Simulation summary

formula & system & theory & remark & segregation energy relative to a substitutional site in bulk Cu (negative = favorable segregation) [eV] \\
\hline
Ru at the Σ13 (320)[001] STGB in fcc Cu & Cu substitutional site, 1.3 Å off the boundary plane, 1 solute/0.69 nm² & r2SCAN meta-GGA & this method missed its lab check & 0.00 \\